Within r2SCAN+rVV10, Y/W co-doped tetragonal Hf0.5Zr0.5O2 (P42/nmc) with 6.25% Y and 3.12% W on the cation sites (σ = 0, single SQS configuration, Zr15Hf14Y2WO64) is found to have a mean Bader charge on Y atoms of 2.26 e, a mean Bader charge on Hf atoms of 2.74 e, a mean Bader charge on Zr atoms of 2.70 e, a mean Bader charge on W atoms of 3.10 e and a mean Bader charge on O atoms of -1.35 e.